Compound & Space group & Functional & Absorption cross section per unit volume of a small sphere in water from 400 to 700 nm [μm²/μm³] & Absorption cross section per unit volume of a small sphere in water from 700 to 1350 nm [μm²/μm³] \\
\hline
Ti$_{3}$Fe$_{2}$Ag & P4/mmm & r²SCAN & 13 & 5.3 \\
Mg$_{2}$Pd$_{3}$Ga$_{2}$ & C2/m & r²SCAN & 25 & 3.9 \\
Ca$_{2}$Rh$_{3}$In & R$\bar{3}$m & r²SCAN & 23 & 4.8 \\
Nb10Ge6C & P-31m & r²SCAN & 14 & 4.5 \\
La$_{2}$Rh & Cmcm & r²SCAN & 18 & 5.6 \\
Sc$_{3}$MgO & Cmcm & r²SCAN & 27 & 7.5 \\
SrIn2Al2 & I4/mmm & r²SCAN & 10 & 4.5 \\
Ca$_{2}$NiAl$_{4}$Sn$_{2}$ & I4/mmm & r²SCAN & 8.9 & 4.3 \\
Ti$_{3}$Ni$_{2}$Al$_{3}$ & P$\bar{6}$2m & r²SCAN & 15 & 3.8 \\
ScInGe & Cmcm & r²SCAN & 12 & 4.0 \\
Sr$_{2}$Pd$_{3}$In$_{6}$ & P$\bar{6}$2m & r²SCAN & 26 & 3.8 \\
Y$_{6}$Mg$_{23}$As & Fm$\bar{3}$m & r²SCAN & 15 & 4.1 \\